At the r2SCAN+rVV10 level, Tm-doped antipolar orthorhombic Pbca ZrO2 with 6.25% Tm on the cation sites and 1.56% charge-compensating O vacancies on the O sites (fully relaxed Zr30Tm2O63 supercell, one special quasi-random structure) shows a Tm effective coordination number of 6.4, an average bond length lav of Tm of 2.239 angstrom, a Zr effective coordination number of 6.7, an average bond length lav of Zr of 2.147 angstrom, an O effective coordination number of 3.4 and an average bond length lav of O of 2.149 angstrom.